Simulation summary

1. Sn8Pd40VSc7 in #139: r2SCAN meta-GGA magnetic moment per atom 0.0 μB per atom
2. Ta5B6 in Cmmm: r2SCAN meta-GGA elastic shear modulus 228 GPa, E-modulus 549 GPa